compound; space group; theory; result
ScRh6SiP3; P-6, no. 174; r2SCAN meta-GGA; "3d-projected local density of states at the Fermi level per eV per scandium atom 0.53; 4d-projected local density of states at the Fermi level per eV per rhodium atom 0.69; 3p-projected local density of states at the Fermi level per eV per silicon atom 0.21; 3p-projected local density of states at the Fermi level per eV per phosphorus atom 0.31"
Mo2OsB2; Pnnm, no. 58; r2SCAN meta-GGA; formation energy -0.37 eV per atom
CuFeV2O7; C2, no. 5; r2SCAN+U shifted to the HSE06 gap; "589 nm refractive index along an indicatrix axis inclined at 23° to a 2.32; n (λ = 589 nm, E at 39° to c) 2.96; refractive index n_b at 589 nm 3.17"
CaAg2Zn2; I4/mmm, no. 139; r2SCAN meta-GGA; (ρλ)_max (worst transport axis) 11.4 ×10⁻¹⁶ Ω m²
BaIn2P2; P21/c, no. 14; r2SCAN+rVV10; formation energy -0.74 eV per atom
Sn2AsSe; R-3m; r2SCAN+rVV10; (ρλ)_max (worst transport axis) 12.5 ×10⁻¹⁶ Ω m²
YPt9Al2; P4/mmm; r2SCAN meta-GGA; formation energy -0.82 eV per atom
C2H8Mn2N2Se2; Pbca, no. 61; r2SCAN+rVV10; "energy above the hull (EAH) 59 meV atom⁻¹; cohesion energy 3.91 eV per atom; mass per unit volume 2.86 g/cc"